Calculated properties

Calculations on a P dopant on a Se site (5-fold site) in orthorhombic CuLuSrSe3 [Cmcm] (1 in 18) with SOGGA (remark: doubtful: it includes the strain energy of another functional's geometry) yield an energy of substitution of 2.04 eV.
Calculations on the (10-11) rhombohedral HfSc4N4 surface [R-3m] (11.0 Å film) with PBEsol yield a surface formation energy of 2.51 J m-2.